Computed values

| Crystal | Space group | System | Theory | Remark | Highest optical phonon frequency at Γ [cm-1] |
|---|---|---|---|---|---|
| stannite ZnAg2SiS4 | - | - | DFT-PBEsol | without LO-TO splitting | 501 |
| In2Ir3CoZr2 | C222 | - | DFT-r2SCAN | without LO-TO splitting | 252 |
| ZnSn2PbS4 | Cm | - | DFT-HSE06 | without LO-TO splitting | 321 |
| CaYCu2Ga4 | Amm2 | - | DFT-PBEsol | without LO-TO splitting | 233 |
| Pt2PdFe | P4/mmm | - | N12 | without LO-TO splitting | 212 |
| NaLi2BiBr6 | R-3 | - | DFT-PBEsol | without LO-TO splitting | 262 |
| AgSeO4 | P-1 | - | DFT-PBEsol | without LO-TO splitting | 812 |
| SnMgO3 | P2_1/m | -1.5% (001) biaxial strain | r2SCAN+D3(BJ) | without LO-TO splitting | 781 |